{"compound": "trigonal Pt3S3Se7Zr2", "space_group": "P3m1, no. 156", "system": "arsenic atom occupying a selenium lattice site (As_Se) (site 7 of 7), 14.3% As-doped", "method": "vdW-DF", "density of states within about 0.4 eV of the Fermi level [states/eV per atom]": 0.230}
{"compound": "trigonal MoS3SeTi", "space_group": "P3m1, no. 156", "system": "niobium atom occupying a titanium lattice site (Nb_Ti), 1 in every 4 substituted", "method": "GFN1-xTB (tight binding)", "remark": "doubtful: it relaxed to a cell whose proportions differ from the given one's by over 8%", "density of states within about 0.4 eV of the Fermi level [states/eV per atom]": 0.398}
{"compound": "face-centered cubic Ir", "method": "DFT-r2SCAN", "density of states within about 0.4 eV of the Fermi level [states/eV per atom]": 0.856}
{"compound": "rhombohedral AsGa2N", "space_group": "R3m, no. 160", "method": "AM05", "density of states within about 0.4 eV of the Fermi level [states/eV per atom]": 0.185}